DFT results

Q: What does r2SCAN+rVV10 give for B20 AlPt in P213 (remark: doubtful)?
A: The DOS within ~0.4 eV of E_F is 0.148 states/eV per atom.

Q: What does DFT-PBEsol give for a calcium-on-scandium substitution in cubic Laves phase Ni2Sc (1 in every 8 substituted)?
A: The DOS within ~0.4 eV of E_F is 0.792 states/eV per atom.

Task: estimate the DFT-PBE result for a neutral iodine-on-arsenic antisite defect (site 2 of 2) in Sn6As3I2Cl in C2/m (36 atoms per supercell).
Answer: DOS within ~0.4 eV of E_F 0.210 states/eV per atom

Task: estimate the DFT (LDA) result for a hafnium-on-tungsten substitution in W2Ta2CN3 in Cmm2 (1 in every 8 substituted).
Answer: DOS within ~0.4 eV of E_F 0.132 states/eV per atom

Q: What does DFT-PBE give for barium strontium silver arsenide (BaSrAg4As4) in I41/amd?
A: The DOS within ~0.4 eV of E_F is 0.354 states/eV per atom and the mixing energy relative to BaAg2As2 and SrAg2As2 in the I4/mmm structure is 4.544 meV per atom.

Task: estimate the DFT (r2SCAN) result for a molybdenum-on-hafnium substitution in hafnium zirconium carbide (HfZrC) in Pmn21 (1 in every 8 substituted).
Answer: DOS within ~0.4 eV of E_F 0.536 states/eV per atom

Task: estimate the PBE+D3(BJ) result for a neutral sulfur vacancy defect (site 3 of 4) in molybdenum rhenium sulfide (Mo3ReS8) in Pmm2 (24 atoms per supercell) (remark: doubtful).
Answer: DOS within ~0.4 eV of E_F 0.329 states/eV per atom

Task: estimate the DFT (r2SCAN) result for a lithium-on-silver substitution in L11 AgPt in R-3m (with 12.5% lithium).
Answer: DOS within ~0.4 eV of E_F 0.398 states/eV per atom

Q: What does DFT (r2SCAN) give for a cadmium-on-silver substitution in intermetallic AgAl3 in C2/m (1 in every 9 substituted) (remark: doubtful)?
A: The DOS within ~0.4 eV of E_F is 0.305 states/eV per atom.

Q: What does r2SCAN+rVV10 give for HfSiTe in P4/nmm?
A: The DOS within ~0.4 eV of E_F is 0.206 states/eV per atom.

Task: estimate the DFT-PBEsol result for a neutral carbon vacancy defect in niobium carbide (NbC) in F-43m (32 atoms per supercell).
Answer: DOS within ~0.4 eV of E_F 0.541 states/eV per atom

Q: What does TPSS give for In2Pt10AsP in Pmmm?
A: The DOS within ~0.4 eV of E_F is 0.233 states/eV per atom.

Task: estimate the DFT-PBE result for a neutral Cu interstitial in Cu in Fm-3m (27-atom cell).
Answer: DOS within ~0.4 eV of E_F 0.314 states/eV per atom

Q: What does DFT-PBEsol give for intermetallic W3Ag in Pm-3m?
A: The DOS within ~0.4 eV of E_F is 0.575 states/eV per atom.

Q: What does rev-vdW-DF2 give for intermetallic AuCuSn2 in P-6m2 (remark: doubtful)?
A: The DOS within ~0.4 eV of E_F is 0.307 states/eV per atom.

Task: estimate the DFT-PBE result for a cobalt-on-nickel substitution in titanium nickel silicide (TiNiSi4) in R-3m (1 in every 4 substituted).
Answer: DOS within ~0.4 eV of E_F 0.313 states/eV per atom